Calculated properties

An O atom (bonded to 1 In, 1 Ga and 1 Zn at 1.87 to 2.07 Å) in low-density amorphous InGaZnO$_{4}$ (4.75 g/cm³) (defect-free, quenched sample 2) was studied in LAK on r2SCAN geometries (remark: such values missed their lab check; a learned potential made the glass), where its ¹⁷O quadrupole coupling C_Q (eQV_zz/h) equals 5.06 MHz.